Q: What does r²SCAN ΔSCF on r²SCAN+rVV10 geometries give for a surface O atom (bonded to H and 2 Al, and to Hf of the adsorbate; level with the adsorbate-free surface's top heavy atom) beside the adsorbed product of the step O-H* + O-Hf(OH)3* → (O)2Hf(OH)2* + H2O (earlier: HfCl4 binds at O-H and loses Cl as HCl, then H2O replaces the grafted group's Cl with OH, releasing HCl (three times)) on α-Al2O3 (0001) (hydroxylated, bridging OH: 15.3 nm⁻²) (coverage 0.73 × 10¹⁴ cm⁻²) (remark: its lab check passed, but had no case like this; the product may have lower forms)?
A: The BE(O 1s) relative to E_vac of the surface prior to adsorption (single-line experimental calibration) is 536.42 eV, the O 1s relative binding energy (substrate line set to zero) is 2.18 eV, the initial-state part of BE(O 1s) − BE(substrate O 1s) is 1.55 eV and the core-hole screening contribution to the O 1s BE shift relative to the substrate signal is 0.63 eV.

Task: estimate the PBEsol ΔSCF on r²SCAN+rVV10 geometries result for a surface O atom (bonded to H and Zn, and to Zn of the adsorbate; 0.7 Å above the adsorbate-free surface's top heavy atom) beside the adsorbed product of the step O-ZnEt* + OH → O-Zn(OH)* + Et (earlier: ZnEt2 binds at O-H and loses Et as C2H6) on hydroxylated (0001) surface of wurtzite ZnO with 5.6 bridging OH groups per nm² (coverage 0.92 × 10¹⁴ cm⁻²) (remark: its lab check passed, but had no case like this; the slab has an unscreened polarization field; the slab's own field lowers the top's lines by roughly 0.2 eV against the substrate's; the product may have lower forms).
Answer: BE(O 1s) relative to E_vac of the surface prior to adsorption (single-line experimental calibration) 535.21 eV and O 1s relative binding energy (substrate line set to zero) 1.68 eV